First-principles data

When Ag2Fe2Rh8AlGa3 (I4/mmm, tetragonal) is calculated with PBEsol, the net magnetization is 0.6 μB per atom. We ran r2SCAN+rVV10 on CrMo2C2 (C2/m) and found that its net magnetization is 0.4 μB per atom. When the (100) RhPt2Zn surface (I4/mmm, tetragonal) (film thickness 7.7 Å) is calculated with HSEsol, the net magnetization is 0.2 μB per atom. When URh2Ge2 (P4/nmm, tetragonal) is calculated with rev-vdW-DF2 (remark: not the ground state), the net magnetization is 0.4 μB per atom. We ran r2SCAN on Mn4Fe4PdPtNi2 (Cm, monoclinic) and found that its net magnetization is 2.2 μB per atom. We ran LDA on FePt2Ga (I4/mmm, tetragonal) and found that its net magnetization is 0.8 μB per atom. We ran SCAN+rVV10 on the (110) Ir4Co surface (I4/m, tetragonal) (film thickness 12.6 Å) and found that its net magnetization is 0.3 μB per atom. When LaY2Fe2Ni7 (C2, monoclinic) is calculated with r2SCAN, the net magnetization is 0.6 μB per atom. We ran PBEsol on the (100) Mg2MnSe3 surface (Imm2, orthorhombic) (film thickness 6.3 Å) (remark: not the ground state) and found that its net magnetization is 0.8 μB per atom. When a (110) thin film of VMnAl2 (roughly 12 Å in thickness, outermost Al sites occupied by In) is calculated with PBEsol (remark: doubtful), the net magnetization is 0.2 μB per atom. We ran GAM on the (110) zircon-type TmVO4 surface (film thickness 5.0 Å) and found that its net magnetization is 0.3 μB per atom. We ran r2SCAN on the (110) CoPd3Ni3 surface (Imm2, orthorhombic) (film thickness 10.6 Å) and found that its net magnetization is 0.8 μB per atom. We ran HSE06 on BaScIrO6 (P312, trigonal) and found that its net magnetization is 0.2 μB per atom. When a (111) film of Ti3Ga (about 9 Å thick, with Zn for the outermost Ga) is calculated with WC, the net magnetization is 0.1 μB per atom. When LiTiTe2 (P-3m1, trigonal) is calculated with BEEF-vdW, the net magnetization is 0.2 μB per atom. We ran LDA on the (110) surface of IrCoPtAl (P4mm) (5.9 Å film) and found that its net magnetization is 0.6 μB per atom. When the (001) surface of Pb2RuBiO6 (P21/c) (16.6 Å film) is calculated with r2SCAN+rVV10 (remark: not the ground state), the net magnetization is 0.3 μB per atom. When Sc3FeC4 (Immm, orthorhombic) is calculated with PBEsol, the net magnetization is 0.1 μB per atom. When BaSr2Fe3O9 (P-3m1, trigonal) is calculated with PBEsol, the net magnetization is 0.7 μB per atom. We ran HSEsol on the (11-20) surface of Co4Pd (R-3m) (7.6 Å film) (remark: doubtful: the cells may be in different spin or electronic states, so their differences needn't come from the stated change) and found that its net magnetization is 1.7 μB per atom. We ran HSE12 on a (110) thin film of ordered W0.5Mo0.5Ge2 (roughly 9 Å in thickness, outermost Mo sites occupied by V) and found that its net magnetization is 0.3 μB per atom. When NbFeNi2 (I4/mmm, tetragonal) is calculated with PBEsol+SOC, the net magnetization is 0.4 μB per atom. When the (100) surface of Mg3MnO4 (I4/mmm) (8.5 Å film) is calculated with r2SCAN+rVV10 (remark: not the ground state), the net magnetization is 0.6 μB per atom. When the (11-20) TiMnSb surface (P6_3/mmc, hexagonal) (film thickness 6.7 Å) is calculated with LDA (remark: doubtful), the net magnetization is 0.9 μB per atom.